rev-vdW-DF2 predicts that the band of the twist of SiH2 bonded to two Si (mixed with the wag of SiH2 bonded to two Si; rock of SiH3 bonded to Si; one mode per cell) at the reacting site after the step Si2H6(g) → Si2H5* + H* (at the two atoms of one dimer (bare Si and bare Si)) on clean Si₀.₅Ge₀.₅(001)-2×1 (2.5 nm² surface cell) (remark: not checked against measurements; the product may have lower forms) has an infrared intensity I_⊥ (per cell, field perpendicular to the surface plane) of 7.6 km/mol.
DFT (PBEsol) gives the band of the bend of SiH bonded to three Si (2 modes per cell) at the reacting site after the step SnH4(g) → SnH3* + H* (at neighbouring atoms of two dimers in one row (bare Si and bare Ge)) on clean Si(001)-(2×1) surface (2.4 nm² surface cell) (remark: not checked against measurements; the product may have lower forms) an infrared intensity I_⊥ (per cell, field perpendicular to the surface plane) of 0.1 km/mol.
rev-vdW-DF2 predicts that the band of the antisymmetric deformation of CH3 bonded to N (mixed with the umbrella of CH3 bonded to N; the higher in wavenumber of 2 such; 15 modes per cell) at the reacting site after the step Ti(NMe2)4 → Ti(NMe2)3* + NMe2* on Ru(0001) (clean) (1.0 nm² surface cell) (remark: not checked against measurements; the product may have lower forms) has an infrared intensity I_⊥ (per cell, field perpendicular to the surface plane) of 9.2 km/mol.
r²SCAN+rVV10 predicts that the band of the scissor of NH2 bonded to Si (4 modes per cell) at the reacting site after the step N-H* + HfI4 → N-HfI3* + HI on β-Si3N4(0001) with 6.0 NH2 and 6.0 NH per nm² (1.5 nm² cell) (remark: not checked against measurements; the product may have lower forms) has an infrared intensity I_⊥ (per cell, field perpendicular to the surface plane) of 74 km/mol.
r²SCAN+rVV10 predicts that the band of the antisymmetric deformation of CH3 bonded to C (6 modes per cell) at the reacting site after the step O-HfCl3* + tBuOH → O-HfCl2(OtBu)* + HCl (earlier: HfCl4 binds at O-H and loses Cl as HCl) on (101) surface of α-cristobalite SiO₂ with 4.9 Q³ silanols/nm² (1.6 nm² surface cell) (remark: not checked against measurements; the product may have lower forms) has an infrared intensity I_⊥ (per cell, field perpendicular to the surface plane) of 7.0 km/mol.
rev-vdW-DF2 predicts that the band of the C-H stretch of CH3 bonded to N (the higher in wavenumber of 2 such; 2 modes per cell) at the reacting site after the step SiMe3(NMe2) → SiMe3* + NMe2* on Mo(110) (clean) (1.1 nm² surface cell) (remark: not checked against measurements; the product may have lower forms) has an infrared intensity I_⊥ (per cell, field perpendicular to the surface plane) of 46 km/mol.
r²SCAN+rVV10 gives the band of the O-H stretch of hydrogen-bonded OH bonded to three Mg (the higher in wavenumber of 2 such; one mode per cell) at the reacting site after the step O-H* + Hf(NMe2)4 → O-Hf(NMe2)3* + HNMe2 on hydroxyl-terminated MgO(111) (bridging OH, 13.1 nm⁻²) (0.9 nm² surface cell) (remark: not checked against measurements; the product may have lower forms) an infrared intensity I_⊥ (per cell, field perpendicular to the surface plane) of 94 km/mol.
rev-vdW-DF2 predicts that the band of the symmetric C-H stretch of CH3 bonded to C (the higher in wavenumber of 2 such; one mode per cell) at the reacting site before the step ZnEt* → Zn* + Et* (earlier: ZnEt2 dissociates at its bond to Et) on bare Ir(111) (1.0 nm² cell) (remark: not checked against measurements) has an infrared intensity I_⊥ (per cell, field perpendicular to the surface plane) of 3.6 km/mol.
DFT (PBEsol) predicts that the band of the Si-O stretch of O bonded to Ga and Si (mixed with the Ga-O stretch of O bonded to Ga and Si; one mode per cell) at the reacting site before the step O-H* + O-SiMe2(NMe2)* → (O)2SiMe2* + HNMe2 (earlier: SiMe2(NMe2)2 binds at O-H and loses NMe2 as HNMe2) on amorphous InGaZnO4 with 6.9 OH per nm² (1.2 nm² cell) (remark: not checked against measurements; one small patch, and a learned potential made the glass) has an infrared intensity I_⊥ (per cell, field perpendicular to the surface plane) of 59 km/mol.
DFT (PBEsol) gives the band of the bend of OH bonded to two Hf (the 3rd highest in wavenumber of 4 such; one mode per cell) at the reacting site before the step O-H* + HfCl4 → O-HfCl3* + HCl on OH-terminated amorphous HfO₂ (6.7 OH nm⁻²) (1.2 nm² surface cell) (remark: not checked against measurements; one small patch, and a learned potential made the glass) an infrared intensity I_⊥ (per cell, field perpendicular to the surface plane) of 30 km/mol.
r²SCAN+rVV10 predicts that the band of the antisymmetric Mo-F stretch of F bonded to Mo (3 modes per cell) at the reacting site before the step O-MoF5* + H2O → O-MoF4(OH)* + HF (earlier: MoF6 binds at O-H and loses F as HF) on hydroxylated alpha-Al₂O₃ (0001) carrying 15.3 × 10¹⁴ bridging OH/cm² (1.4 nm² surface cell) (remark: not checked against measurements; less sure, as it couples to atoms that were held) has an infrared intensity I_⊥ (per cell, field perpendicular to the surface plane) of 3.5 km/mol.
DFT (PBEsol) gives the band of the scissor of NH2 bonded to Ga (4 modes per cell) at the reacting site before the step N-H* + HfCl4 → N-HfCl3* + HCl on GaN(101̄0) with 1 ML NH₂ atop surface Ga and 1 ML H atop surface N (one per site) (1.0 nm² surface cell) (remark: not checked against measurements) an infrared intensity I_⊥ (per cell, field perpendicular to the surface plane) of 38 km/mol.